compound & symmetry & case & theory & result \\
\hline
Ta₂MoZn₂ & P4/mbm, tetragonal & - & GGA-PBEsol & density of states within about 0.4 eV of the Fermi energy 0.642 states/eV per atom \\
AgNCO & R3̄, rhombohedral & Cd(Ag), 8.33% Cd substitution & HSE06 hybrid DFT & c-axis length 5.794 Å; doped-site bond distance d_avg, averaged over the 2 nearest neighbours 2.473 Å; change in average atomic volume 2.024 % \\
Ba₃Al₄(100) & Immm, orthorhombic & film 11.4 angstroms in thickness & r2SCAN meta-GGA & density of states within about 0.2 eV of the Fermi energy 0.983 states/eV per atom \\
AuCu₂AlS₄ & I4̄2m, tetragonal & Cd(Al), substituted fraction x = 1/4 & r²SCAN+SOC & density of states within about 0.4 eV of the Fermi energy 0.612 states/eV per atom \\
Ba₂SrBr₆ & P31m, trigonal & neutral Srᵢ, cell size N_atoms = 27 & vdW-DF-cx & calculated largest Eg near the Fermi energy 3.519 eV \\
Ni₃InC & R3̄m, rhombohedral & Cl(C), substituted fraction x = 1/7 & r2SCAN meta-GGA & substitution energy E_sub 1.33 eV \\
Y₃PSe₂ & - & film with its surfaces parallel to the (101̄0) planes, ~14 Å slab cut parallel to the {211} planes of the cubic parent structure & GGA-PBEsol & vacuum work function 3.40 eV \\
In₄AlP₂Sb₃(100) & C2, monoclinic & film 14.6 angstroms in thickness & GGA-PBEsol & IP 4.31 eV \\